Crystal; Symmetry; Functional; Remark; Enthalpy of mixing ΔH_mix from the Amm2 end members Ga₂Al₂PAs₃ and In₂Al₂PAs₃ [meV/atom]
InGaAl₂PAs₃; Amm2, no. 38; HSE; doubtful: it includes the strain energy of another functional's geometry; 23.08